Simulation summary

r2SCAN+U predicts that Ba2YUO6 [I4/m] has a density of 7.03 g/cm³.